Computed values

According to RPBE ΔSCF on r2SCAN+rVV10 geometries, a Sn atom (in ClSn; bonded to Cl, and to Ni of the surface) of reacted SnCl4 (split into Cl3Sn (on Al and Ni) and Cl (on Al and Ni)) on bare (110) face of NiAl (coverage = 1.08/nm2) (remark: its lab check passed, but had no case like this; its calibration, in a metal, may not carry over; other products may be lower) has a Sn 3d5/2 core-level binding energy relative to E$_{F}$ (calibrated against one experimental peak) of 485.60 eV.